We ran DFT-r2SCAN on ScGd3O in No. 221 (remark: metallic, and in good metals electrons carry most of the heat) and found that its B/G is 1.81, its P-wave velocity V_P is 3.85 km/s, its transverse speed of sound is 2.17 km/s, its mean sound velocity v_m is 2.42 km/s, its T_Debye is 250 K and its minimal lattice thermal conductivity (k_min) is 0.55 W/mK.

We ran r2SCAN+rVV10 on MnGe2Se4 in No. 166 (remark: metallic, and in good metals electrons carry most of the heat) and found that its B/G is 1.88, its P-wave velocity V_P is 3.60 km/s, its transverse speed of sound is 2.01 km/s, its mean sound velocity v_m is 2.23 km/s, its T_Debye is 238 K and its minimal lattice thermal conductivity (k_min) is 0.54 W/mK.

We ran r2SCAN+U on VMg2O3 in No. 164 and found that its B/G is 1.37, its P-wave velocity V_P is 8.90 km/s, its transverse speed of sound is 5.41 km/s, its mean sound velocity v_m is 5.98 km/s, its T_Debye is 840 K and its minimal lattice thermal conductivity (k_min) is 2.4 W/mK.

We ran r2SCAN+rVV10 on C12H12F3NO3S in No. 1 and found that its B/G is 2.38, its P-wave velocity V_P is 3.44 km/s, its transverse speed of sound is 1.79 km/s, its mean sound velocity v_m is 2.00 km/s, its T_Debye is 283 K and its minimal lattice thermal conductivity (k_min) is 0.88 W/mK.